Within rev-vdW-DF2//r2SCAN+rVV10, tetrakis(ethylmethylamido)hafnium adsorbed on bare platinum(111) (1.07 nm² cell) (remark: this method missed its lab check on desorption; crowded by its periodic images; its electronic state is in doubt) is found to have a molecular adsorption energy (negative if bound) of -3.41 eV.
H2 adsorbed on amorphous Si3N4 with 4.3 NH2 and 4.3 NH per nm², carrying the product of Mo(PhEt)2 → Mo(PhEt)* + PhEt (1.16 nm² cell) was studied in HSE06-D3(BJ)//r2SCAN+rVV10 (remark: not checked against measurements; one patch of a glass that a learned potential made; the precursor's own reaction is doubtful; the slab has a lower form), where its molecular adsorption energy (negative if bound) equals -0.15 eV.
TiCl4 adsorbed on a full inhibitor layer of bis(dimethylamino)dimethylsilane (bound by SiMe2(NMe2)2 + H* → SiC4H12N* + C2H7N; 2.0 per nm²) on a-TiO2 with a surface OH coverage of 4.1 per nm² (1.46 nm² cell) was studied in optB88-vdW//r2SCAN+rVV10 (remark: not checked against measurements; one patch of a glass that a learned potential made), where its molecular adsorption energy (negative if bound) equals -0.74 eV.
Tricarbonyl(trimethylenemethane)ruthenium adsorbed on a full inhibitor layer of pivalic acid (bound by tBuCOOH → C5H9O2* + ½ H2; 3.4 per nm²), less one molecule per cell, on bare copper(111) (1.48 nm² cell) was studied in r2SCAN+rVV10 (remark: not checked against measurements; the inhibitors move aside, over an unknown barrier), where its molecular adsorption energy (negative if bound) equals -1.16 eV.
HfI4 adsorbed on a full inhibitor layer of ethanol (bound by EtOH → C2H5O* + ½ H2; 5.7 per nm²), less one molecule per cell, on bare ruthenium(0001) (1.57 nm² cell) was studied in rev-vdW-DF2//r2SCAN+rVV10 (remark: not checked against measurements; it binds more strongly between the inhibitors), where its molecular adsorption energy (negative if bound) equals -0.42 eV.
Within rev-vdW-DF2//r2SCAN+rVV10, SiCl4 adsorbed on a-Si2N2O with NH2, OH and NH surface densities of 1.7, 3.4 and 3.4 nm⁻² (1.18 nm² cell) (remark: not checked against measurements; one patch of a glass that a learned potential made; the slab has a lower form) is found to have a molecular adsorption energy (negative if bound) of -0.38 eV.
MoCl5 adsorbed on a full inhibitor layer of ethanol (bound by EtOH → C2H5O* + ½ H2; 6.7 per nm²), less one molecule per cell, on bare tungsten(110) (1.48 nm² cell) was studied in r2SCAN+rVV10 (remark: not checked against measurements; it binds more strongly between the inhibitors; the adsorbed precursor is ionized, so this holds only at about one per cell; the reference layer relaxed to a lower form), where its molecular adsorption energy (negative if bound) equals -2.43 eV.
Within HSE06-D3(BJ)//r2SCAN+rVV10, bis(ethylbenzene)molybdenum adsorbed on a full inhibitor layer of butylphosphonic acid (bound by BuPO3H2 + OH* → PC4H10O3* + H2O; 5.4 per nm²) on a-Al2O3 with a surface OH coverage of 7.2 per nm² (1.11 nm² cell) (remark: not checked against measurements; crowded by its periodic images; one patch of a glass that a learned potential made; the reference layer relaxed to a lower form; the slab has a lower form) is found to have a molecular adsorption energy (negative if bound) of -0.80 eV.